First-principles data

1. B2O6ThZn in I-42d: r²SCAN volume 11.5 Å³/atom
2. CoLaMnO6 in P312, double counting: following, kelvin: 600: PBEsol+DMFT at 600 K magnetic ions' share of the states at the poorer edge of the gap by DMFT, taken as 0 if there is no gap or a wide band sets it 69 %
3. Mo2Ni3Si in P63/mmc: r²SCAN volume 12.0 Å³/atom
4. MnP (manganese phosphide) in Fm-3m: r²SCAN formation energy -0.46 eV/atom [experiment: MnP (Pnma): formation enthalpy = -27 kcal/mol (298 K)]